Formula	Functional	Remark	Reaction energy (each species adsorbed separately) [eV]
the reaction CH3CH(CH2)OH* → CH3C(CH2)OH* + H* on Pt(111)	r2SCAN+rVV10//rev-vdW-DF2	not checked against measurements	-0.45